DFT results

[r²SCAN] Y3Zn9Ge2 (#71): interband ε2 (0.5 eV) = 65, interband ε2 (0.75 eV) = 48, interband ε2 (1 eV) = 45, interband ε2 (1.25 eV) = 34, interband ε2 (1.5 eV) = 28, interband ε2 (2 eV) = 23
[r²SCAN] Mg2Ag2Zn3 (C2/m): interband ε2 (0.5 eV) = 63, interband ε2 (0.75 eV) = 60, interband ε2 (1 eV) = 39, interband ε2 (1.25 eV) = 28, interband ε2 (1.5 eV) = 19, interband ε2 (2 eV) = 16